DFT results

Calculations on tetragonal Cr4FeAl5 in P4/mmm, tetragonal with PBEsol yield a volume of 13.1 Å³/atom. With AM05, we obtain for tetragonal PbS2 in P4/nmm, tetragonal a volume of 21.6 Å³/atom. With rVV10, we obtain for hexagonal Kr in P63/mmc, hexagonal ([1-100] axis strained uniaxially by +1%) a volume of 42.3 Å³/atom. Calculations on orthorhombic PdCuAuIn in Pmmm, orthorhombic with r2SCAN yield a volume of 16.1 Å³/atom.